First-principles data

Q: What does r²SCAN-D4//ωB97X-D3(BJ) give for gaseous AuBr (name: gold monobromide) (remark: not checked against measurements)?
A: The vertical electron affinity EA_v is 2.16 eV, the adiabatic electron affinity E_ea is 2.27 eV and the negative-ion vertical detachment energy is 2.49 eV.